Q: What does r²SCAN give for N on C's site next to P on C's site in 4H-SiC in P63mc (in its lowest form at each charge) (remark: the pair may not be bound; not checked against measurements)?
A: The relaxation volume (charge +2, Fermi level at the valence band top) is 9.3 Å³, the relaxation volume (charge +2, Fermi level at the conduction band bottom) is 10.0 Å³, the slope of the formation energy with tensile biaxial strain in the (001) plane (charge +2, Fermi level at the valence band top) is -316 meV/% and the slope of the formation energy with tensile strain under uniaxial stress along [100] (charge +2, Fermi level at the valence band top) is -126 meV/%.

Task: estimate the HSE06 result for C on O's site next to Ta on Hf's site in HfZrO4 in Pc (an ordered alloy, in its lowest form at each charge) (remark: not checked against measurements).
Answer: relaxation volume (charge -3, Fermi level at the valence band top) 10.0 Å³, relaxation volume (charge -3, Fermi level at the conduction band bottom) 4.8 Å³, slope of the formation energy with tensile biaxial strain in the (001) plane (charge -3, Fermi level at the valence band top) -120 meV/% and slope of the formation energy with tensile strain under uniaxial stress along [100] (charge -3, Fermi level at the valence band top) 8 meV/%